Compound  Space group  Functional  Result
rhombohedral YHf₃Ru₄  R-3m, rhombohedral  DFT-r2SCAN  unscreened plasma energy of free electrons 4.99 eV; lowest plasmon 12.55 eV; sunlight absorbed by an opaque piece 47 %; daylight through a 10 nm film 26 %; width of hyperbolic range 0.00 eV; mean interband ε2 from 800 to 2500 nm 19
orthorhombic NbPd₂Au  Pmmn, orthorhombic  DFT-r2SCAN  unscreened plasma energy of free electrons 4.16 eV; least unscreened plasma energy over polarisations 3.01 eV; lowest plasmon 12.30 eV; sunlight absorbed by an opaque piece 42 %; daylight through a 10 nm film 15 %; width of hyperbolic range 0.00 eV
tetragonal SrPt₂GaGe  P4/nmm, tetragonal  DFT-r2SCAN  unscreened plasma energy of free electrons 4.90 eV; least unscreened plasma energy over polarisations 3.87 eV; lowest plasmon 14.12 eV; plasmonic quality −ε1/ε2 at 633 nm 0.90; sunlight absorbed by an opaque piece 35 %; daylight through a 10 nm film 41 %
hexagonal La₂Al₂I  P6₃/mmc, hexagonal  r2SCAN+rVV10  unscreened plasma energy of free electrons 2.91 eV; least unscreened plasma energy over polarisations 1.23 eV; lowest plasmon 13.55 eV; plasmonic quality −ε1/ε2 at 633 nm 0.01; sunlight absorbed by an opaque piece 53 %; daylight through a 10 nm film 38 %
Ba2IrGa  R3m  r2SCAN+rVV10  unscreened plasma energy of free electrons 2.64 eV; least unscreened plasma energy over polarisations 1.77 eV; lowest plasmon 9.09 eV; plasmonic quality −ε1/ε2 at 633 nm 0.01; sunlight absorbed by an opaque piece 50 %; daylight through a 10 nm film 36 %
Mg2Ni  I4/mcm  DFT-r2SCAN  unscreened plasma energy of free electrons 4.41 eV; least unscreened plasma energy over polarisations 3.53 eV; lowest plasmon 11.29 eV; plasmonic quality −ε1/ε2 at 633 nm 0.24; sunlight absorbed by an opaque piece 32 %; daylight through a 10 nm film 25 %
hexagonal ScAuZn  P-6m2, hexagonal  DFT-r2SCAN  unscreened plasma energy of free electrons 4.70 eV; least unscreened plasma energy over polarisations 4.27 eV; lowest plasmon 11.78 eV; plasmonic quality −ε1/ε2 at 633 nm 0.43; sunlight absorbed by an opaque piece 38 %; daylight through a 10 nm film 33 %
orthorhombic LaGaAl  Pnma, orthorhombic  DFT-r2SCAN  unscreened plasma energy of free electrons 2.50 eV; least unscreened plasma energy over polarisations 2.25 eV; lowest plasmon 13.03 eV; sunlight absorbed by an opaque piece 42 %; daylight through a 10 nm film 20 %; width of hyperbolic range 0.00 eV